Compound  Space group  Case  Functional  Remark  Computed electronic band gap [eV]
lithium copper bromide LiCuBr2  P-4m2  -  PBE+D3  doubtful: it relaxed to a cell whose proportions differ from the given one's by over 8%  1.37
indium gallium aluminum arsenide InGaAlAs3  P3m1  cell parameters taken from InGaAlSb3  PBEsol0  -  0.65